The hydrogen interstitial next to an indium-for-hafnium substitution (H$_{\mathrm{i}}$–In$_{\mathrm{Hf}}$) in baddeleyite-type hafnium oxide (charge -1, spin 1/2, about C1 symmetry, nucleus: Hf with 7 O at 2.10 to 2.24 Å and 1 H at 2.38 Å, with the most spin) was studied in HSE06 hybrid DFT (remark: hardly checked against measurements for such a metal; this charge is never the stable one; the orbital term is left out, and may be large; the isotropic part lacks core polarization), where its isotropic ¹⁷⁷Hf hyperfine coupling a equals -15.2 MHz and its axial ¹⁷⁷Hf hyperfine coupling b (A∥ = a + 2b) equals 7.36 MHz.